Computed values

crystal & space group & case & functional & strain-induced change in total energy [meV per atom] & average in-plane stress (tensile positive) [GPa] \\
\hline
Au$_{2}$CuSn$_{3}$ & P6$_{3}$/mmc & (0001) plane strained biaxially by -1.5% & PET-MAD-S 1.6 (machine-learned potential) & 4.217 & -2.062 \\